First-principles data

We ran r²SCAN+rVV10 on SiMe3(NMe2) adsorbed on α-cristobalite SiO2(101) with 4.9 single silanols per nm² (coverage 0.61 per nm², intact) (remark: this method missed its lab check) and found that its adsorption energy E$_{ads}$ (negative = exothermic) is -1.02 eV.